First-principles data

We ran HSE06 on Zn_Al near the a-Al2O3/a-InGa3Zn2O8 interface (a-Al2O3 side, 0.7 Å from interface 1, site with 6 O nearest neighbors) (remark: one site in one model; the glass itself may hold the carrier; this method missed its lab check) and found that its 0/-1 CTL referenced to the VBM of amorphous InGa3Zn2O8 is 0.60 eV, its E_CBM(a-InGa3Zn2O8) − ε(0/-1) is 2.26 eV, its 0/-1 CTL referenced to the VBM of amorphous Al2O3 is 0.33 eV and its E_CBM(a-Al2O3) − ε(0/-1) is 5.11 eV. When extra O atom at an interstitial site near the amorphous HfO2/amorphous InGa3Zn2O8 interface (a-HfO2 side, 4.1 Å from interface 2, nearest neighbors 2 Hf and 1 O (q = 0), 5 Hf (q = -2)) is calculated with r2SCAN (remark: one site in one model; a metastable level in HSE06; its depth differs with its charge; the same calculation in HSE06 missed its lab check), the 0/-1 CTL referenced to the VBM of amorphous InGa3Zn2O8 is 0.95 eV.